Computed values

compound  case  functional  remark  binding energy offset of the magnesium 2p3/2 photoemission peak from the substrate's own peak [eV]
bare MgO(100)  surface Mg atom (bonded to 5 O, and to F of the adsorbate; 0.1 Å above the adsorbate-free surface's top heavy atom; one of 4 alike) beside intact adsorbed MoF6, coverage 0.71 per nm²  PBEsol ΔSCF on r²SCAN+rVV10 geometries  its lab check passed, but had no case like this; a bond of the surface opens  0.73